Calculated properties

Compound & Space group & System & Method & Result \\
\hline
BiSbSeTe2 & Cm & -2.4% uniaxial strain along [100] & PET-MAD-S 1.6+D3(BJ) (machine-learned potential) & energy relative to the unstrained cell 1.449 meV/atom; uniaxial stress, positive in tension -0.601 GPa \\
orthorhombic MnFe$_2$Pd$_4$Ni$_5$ & Pmm2, orthorhombic & +2.4% biaxial strain parallel to (100), zero out-of-plane strain & MACE-MPA-0 (machine-learned potential) & energy relative to the unstrained cell 16.58 meV/atom; mean in-plane stress, positive in tension 8.041 GPa \\
orthorhombic RuCuAl$_4$ & Cmmm, orthorhombic & +1% isotropic strain within the (100) plane & PET-MAD-S 1.6 (machine-learned potential) & energy relative to the unstrained cell 1.969 meV/atom; mean in-plane stress, positive in tension 2.271 GPa \\
tetragonal LuSi$_2$NbO$_8$ & I-4m2, tetragonal & -3% isotropic strain within the (001) plane & DFT-LDA & energy relative to the unstrained cell 26.80 meV/atom; mean in-plane stress, positive in tension -14.13 GPa \\